Calculated properties

Q: What does r²SCAN give for BaGeSi (P2₁3, cubic)?
A: The r2SCAN gap without the coupling is 0.28 eV.

Task: estimate the r²SCAN result for the nickel phosphide NiP₄ (C2/m, monoclinic).
Answer: interband ε2 (3 eV) 10 and interband ε2 (5 eV) 11

Q: What does r2SCAN+U shifted to the HSE06 gap give for the cadmium nickel fluoride Cd₂NiF₆ (P4₂/mnm, tetragonal)?
A: The refractive index at long wavelengths is 1.54, the electronic permittivity is 2.38, the refractive index at 589 nm is 1.56, the birefringence at long wavelengths is 0.028, the birefringence at 589 nm is 0.028 and the Abbe number is 60.

Task: estimate the r2SCAN with spin–orbit coupling result for the potassium tin chloride K₂SnCl₄ (Cmmm, orthorhombic).
Answer: valence spin splitting 0.00 meV, valence spin splitting coefficient α 0.00 eV Å, conduction spin splitting 0.00 meV and conduction spin splitting coefficient α 0.00 eV Å

Task: estimate the r²SCAN result for CuV4S8 (F-43m).
Answer: electrons per atom (filled shells, Cu 3d) 9.5, band centre from the Fermi level (filled shells, Cu 3d) -2.29 eV, electrons per atom (filled shells, V 3d) 3.7, band centre from the Fermi level (filled shells, V 3d) -2.45 eV, electrons per atom (filled shells, S 3p) 4.6 and band centre from the Fermi level (filled shells, S 3p) -3.36 eV

Q: What does r2SCAN+rVV10 give for the cesium lithium protactinium telluride CsLiPaTe₄ (P2₁/m, monoclinic)?
A: The field gradient Vzz (Cs) is 3.25 ×10²¹ V/m², the field gradient's asymmetry (Cs) is 0.29, the quadrupole coupling size (Cs) is 0.270 MHz, the highest NQR line (Cs) is 0.057 MHz, the field gradient Vzz (Li) is -0.09 ×10²¹ V/m² and the field gradient's asymmetry (Li) is 0.91.

Task: estimate the r²SCAN result for the palladium aluminum germanide PdAl₄Ge (I4₁/amd, tetragonal).
Answer: nearest neighbours (Pd–Al) 2.53 Å and nearest neighbours (Al–Ge) 2.65 Å

Task: estimate the r2SCAN+rVV10 result for C₂₆H₂₆O₈ (P1̄, triclinic).
Answer: energy above hull 181 meV/atom, cohesive energy 5.03 eV/atom and density 1.44 g/cm³

Task: estimate the r²SCAN result for La3N2Se (P-3m1).
Answer: colour CIELAB (L*) 49, colour CIELAB (a*) -7, colour CIELAB (b*) -13 and colour CIELAB (C*) 15

Task: estimate the r²SCAN result for Ba₂NF (I4₁/amd, tetragonal).
Answer: quadrupole coupling size (N) 0.863 MHz, highest NQR line (N) 0.647 MHz, field gradient Vzz (F) -0.173 ×10²¹ V/m² and field gradient's asymmetry (F) 0.00

Task: estimate the r²SCAN result for the scandium cobalt gallium boride Sc₂Co₅GaB₂ (P4/mbm, tetragonal).
Answer: largest spin moment within a sphere 0.55 μB

Q: What does HSE give for the potassium mercury sulfide K₆HgS₄ (P6₃mc, hexagonal)?
A: The calculated band gap is 2.7 eV.